Computed values

compound & space group & functional & formation energy [eV/atom] \\
\hline
CsSbSe3 & P-1 & optB86b-vdW & -0.6 \\